Compound & Method & Remark & Result \\
\hline
hexagonal La(0001) deposited on trigonal GaPO₄(0001) & r2SCAN+rVV10 with HSE06 band edges & this method failed a lab check: a barrier's change between two metals on one substrate & electron barrier height 1.18 eV; hole barrier height 5.53 eV \\
B2 PrMg(100) deposited on wurtz-stannite Cu₂MgSiS₄(010) & r2SCAN+rVV10 with HSE06 band edges & this method failed a lab check: a barrier's change between two metals on one substrate; 4f levels left out & electron barrier height 0.963 eV; hole barrier height 2.14 eV \\
P-6m2 MoC(11-20) on R-3c Ga2O3(0001) & r2SCAN+rVV10 with HSE06 band edges & this method failed a lab check: a barrier's change between two metals on one substrate & electron barrier height 1.35 eV; hole barrier height 3.29 eV \\
Pt(001) on La2O3(0001) (A-type sesquioxide structure) & r2SCAN+rVV10 with HSE06 band edges & - & electron barrier height 2.98 eV \\
TiSi/GaP(001) & r2SCAN with HSE06 band edges & this method failed a lab check: a barrier's change between two contacts on one III–V crystal; this method failed a lab check: a barrier's change between two nitrides or other such compounds on Si or Ge & electron barrier height 1.07 eV; hole barrier height 1.16 eV \\
ML ZrSe₂ in contact with Ti(0001) & r2SCAN+rVV10 with HSE06 band edges & the sheet didn't stay whole; this method failed a lab check: a barrier's change between two contacts, against spectra & electron barrier height 0.566 eV; hole barrier height 0.477 eV \\
trigonal Sc₂C(011̄1) deposited on perovskite YScO₃(100) & r2SCAN+rVV10 with HSE06 band edges & this method failed a lab check: a barrier's change between two metals on one substrate & electron barrier height 1.96 eV; hole barrier height 4.34 eV \\
cubic CoSi₂(111) deposited on monoclinic Nb₂O₅(100) & r2SCAN+rVV10 with HSE06 band edges & this method failed a lab check: a barrier's change between two metals on one substrate & electron barrier height 0.335 eV; hole barrier height 3.77 eV \\
HfO₂(1̄11) (baddeleyite structure)/Cr(110) interface & r2SCAN+rVV10 with HSE06 band edges & - & electron barrier height 1.52 eV \\
TiN(001) on Hf-ended SrHfO3(101) (orthorhombic perovskite structure) & r2SCAN+rVV10 with HSE06 band edges & - & electron barrier height 1.65 eV \\
TaSi2 on CdZnTe2(110) & r2SCAN with HSE06 band edges & this method failed a lab check: a barrier's change between two contacts on one III–V crystal; this method failed a lab check: a barrier's change between two nitrides or other such compounds on Si or Ge & electron barrier height 0.427 eV; hole barrier height 1.05 eV \\
hexagonal Ta₂AlC(0001) deposited on tetragonal HgCdTe₂(100) [zincblende (110)] & r2SCAN+rVV10 with HSE06 band edges & this method failed a lab check: a barrier's change between two metals on one substrate & electron barrier height -0.558 eV; hole barrier height 0.991 eV \\